Computed values

BePdF6 (P1, No. 1)
functional: r2SCAN
reaction energy for F2 evolution: 1.76 eV per molecule
mass loss as F2 in the first decomposition step: 8.3 %

Pb(AsF6)F3 (C2/c, No. 15)
functional: r2SCAN
reaction energy for F2 evolution: 1.57 eV per molecule
mass loss as F2 in the first decomposition step: 8.4 %

CsFeF6 (R-3), species: F2, start: crystal
functional: r2SCAN
reaction energy for F2 evolution: 2.21 eV per molecule
mass loss as F2 in the first decomposition step: 6.3 %

Cs4AgF5 (I4, No. 79)
functional: r2SCAN
reaction energy for F2 evolution: 4.75 eV per molecule
mass loss as F2 in the first decomposition step: 1.3 %

CsRbAgF6 (Cm, No. 8)
functional: r2SCAN
reaction energy for F2 evolution: 1.43 eV per molecule
mass loss as F2 in the first decomposition step: 2.9 %

Li2FeF6 (P42/mnm)
functional: r²SCAN+U
reaction energy for F2 evolution: 0.66 eV per molecule
mass loss as F2 in the first decomposition step: 10.3 %

KAg2F7 (C2/c, No. 15)
functional: r2SCAN
reaction energy for F2 evolution: 1.08 eV per molecule
mass loss as F2 in the first decomposition step: 2.4 %

Pd(AsF6)2 (P-1, No. 2)
functional: r²SCAN+rVV10
reaction energy for F2 evolution: 4.56 eV per molecule
mass loss as F2 in the first decomposition step: 23.5 %